Computed values

At the r2SCAN+rVV10 level, (0001)-oriented wurtzite-type Al<sub>0.67</sub>Sc<sub>0.33</sub>N between Co(0001) electrodes at zero bias (8 cation planes thick, ordered alloy with zigzag chains of the rarer cation, hcp Co strained to fit the film, abrupt single-domain model, planes counted from the interface that the polarization points away from) (remark: not checked against measurements; an electrode reconstructed) shows an out-of-plane polar offset Δz(cation–anion) at cation plane 7 of 0.50 Å and an out-of-plane polar offset Δz(cation–anion) at cation plane 8 of 0.55 Å. At the r2SCAN+rVV10 level, the short-circuited WN/wz-Ga<sub>0.67</sub>Sc<sub>0.33</sub>N/WN heterostructure (W-terminated electrodes, all layers (0001)-oriented) (8 cation planes thick, ordered alloy with zigzag chains of the rarer cation, NiAs-type WN strained to fit the film, single domain, planes counted from the interface that the polarization points away from) (remark: not checked against measurements; an interface reacted) shows an out-of-plane polar offset Δz(cation–anion) at cation plane 7 of 0.63 Å and an out-of-plane polar offset Δz(cation–anion) at cation plane 8 of -1.42 Å. According to r2SCAN+rVV10, a Pd(001) top electrode / P4mm PbTiO<sub>3</sub>(001) / SrO-terminated SrRuO<sub>3</sub>(001) bottom electrode stack under short-circuit conditions (17 cation planes thick, ending in TiO2, cubic perovskite SrRuO3 and fcc Pd strained to fit the film, abrupt single-domain model, polarized toward the top interface, planes counted from the interface that the polarization points away from) (remark: not checked against measurements) has an out-of-plane polar offset Δz(cation–anion) at cation plane 7 of 0.16 Å, an out-of-plane polar offset Δz(cation–anion) at cation plane 8 of 0.18 Å, an out-of-plane polar offset Δz(cation–anion) at cation plane 9 of 0.16 Å, an out-of-plane polar offset Δz(cation–anion) at cation plane 10 of 0.18 Å, an out-of-plane polar offset Δz(cation–anion) at cation plane 11 of 0.16 Å and an out-of-plane polar offset Δz(cation–anion) at cation plane 12 of 0.18 Å.